DFT results

| crystal | case | functional | result |
|---|---|---|---|
| SiO$_2$(101) surface (α-cristobalite) bearing 4.9 OH/nm² as single silanols | reaction Ga-O-H* + HfCl4 → Ga-O-HfCl3* + HCl (next cycle's ligand exchange; following O-H* + GaMe3 → O-GaMe2* + CH4 and then O-GaMe2* + H2O → O-GaMe(OH)* + CH4 and then O-GaMe(OH)* + H2O → O-Ga(OH)2* + CH4; the grafted Ga is bonded to one O and one OH of the surface), 1.63 nm² simulation cell | r²SCAN+rVV10 | ΔZPE‡ (transition state minus adsorbed state) -0.10 eV; zero-point energy correction to the transition-state energy relative to the separated reactants -0.08 eV; zero-point vibrational energy (ZPVE) correction to the adsorption energy of the reactant before it reacts 0.02 eV; zero-point vibrational energy (ZPVE) correction to the reaction energy between separated reactants and separated products -0.11 eV |
| H/Si(110) | reaction CH3(g) + H* → CH4(g) (abstraction by a radical) at a surface Si atom, computational cell spanning 1.25 nm^2 | r²SCAN+rVV10 | zero-point correction to the barrier height measured from the adsorbed reactants 0.00 eV; zero-point energy correction to the transition-state energy relative to the separated reactants 0.02 eV; ΔZPE of adsorption prior to reaction 0.03 eV; change in zero-point energy from isolated reactants to isolated products 0.19 eV |